Q: What does r2SCAN give for Sc substituting for Ti in tetragonal perovskite BaTiO₃ (site fraction 1/8) (remark: doubtful: the moment doesn't fit the electron count, so bands are partly filled on this k-mesh)?
A: The net spin moment of the cell is 0.837 μB and the largest spin moment on one atom is 0.067 μB.

Q: What does PBEsol+U give for Zn substituting for B in CrGaB2O6 [R-3] (1 in 8)?
A: The net spin moment of the cell is 11 μB and the largest spin moment on one atom is 2.896 μB.